First-principles data

- gas-phase reaction IrCp(cod) → Ir(cod) + Cp, cod: 1,5-cyclooctadiene: CCSD(T)//PBE0-D3(BJ) (remark: not checked against measurements) BDE at 298 K 484.0 kJ/mol
- wurtzite AlN alloyed with Mg and Ti at 16.7% and 16.7% of the cation sites, respectively, zero external stress, random alloy modelled by one Al32Mg8Ti8N48 SQS: r2SCAN+rVV10 density ρ 3.324 g/cm3, effective polar phonon frequency (⊥ c) 627 cm^-1, effective frequency of polar phonons polarised along c 549 cm^-1
- Rh (Fm-3m), cleavage through a sheet of Al on Rh sites in the (111) plane, 4.0 Al per nm² or 1 per 4 primitive cells of the plane, neutral cell, cut between atomic planes 2.19 Å apart: r²SCAN rigid separation energy in the large-separation limit 4.560 J/m^2
- the aqueous cleavage of the Ga-N bond of Ga(OH)2(H2O)-NHGa(OH)2(H2O) (a cluster model of GaN) by HF2⁻ with NH4⁺, 3 further explicit waters, etchant at 1 mol/L, its parts already together, a path on which the metal first binds the new group: ωB97M-V/SMD//B3LYP-D4 (remark: this method missed its lab check; the change with temperature is unreliable; the metal has fewer neighbors than in many solids, so may react far more easily than its film; the metal may hold too few waters; ωB97M-V's barriers on metals are below measured ones; forms with a further bridge, which can be much lower, were left out) ΔG‡ at 80 °C (maximum rise in G from the reactants or any prior on- or off-path minimum) 68.3 kJ/mol, log10(k_Eyring/s⁻¹) per bond at 80 °C with 1 mol/L pre-associated etchant 2.8